DFT results

clean Si(001)-2×1, reaction Si3H8(g) → Si3H7* + H* (dissociative adsorption) at neighbouring atoms of two dimers in one row (bare Si and bare Si), 2.36 nm² cell
functional: transition-state theory on HSE06-D3(BJ)//r2SCAN+rVV10
remark: r2SCAN+rVV10 missed its lab check on barriers
common logarithm of the barrier-crossing frequency per free site, in s⁻¹, from the gas at 1 Torr and 600 °C: 4.3
common logarithm of the barrier-crossing frequency per free site, in s⁻¹, from the gas at 1 Torr and 800 °C: 3.6
common logarithm of the barrier-crossing frequency per free site, in s⁻¹, from the gas at 1 Torr and 1000 °C: 3.2
log10(k/s⁻¹) from the adsorbed state at 400 °C: 9.9
log10(k/s⁻¹) from the adsorbed state at 600 °C: 10.4
log10(k/s⁻¹) from the adsorbed state at 800 °C: 10.7